Q: What does LDA give for cubic LaIn3 (Pm-3m, cubic)?
A: The DOS within ~0.2 eV of E_F is 0.523 states/eV per atom.

Q: What does PBEsol give for a 2D sheet of VReS4?
A: The calculated E_g^dir is 1.424 eV.

Task: estimate the GFN1-xTB (tight binding) result for rhombohedral AgCuCl2 (R3m, rhombohedral) (at 1.5 GPa) (remark: without LO-TO splitting).
Answer: maximum zone-center phonon frequency (no LO-TO splitting) 272 1/cm

Task: estimate the PBEsol result for monoclinic YCuSe2 (P2_1/c, monoclinic) (-3% biaxial strain in the (100) plane).
Answer: first-shell Se bond distance (max.) 2.489 Å and strain perpendicular to the (100) plane 3.100 %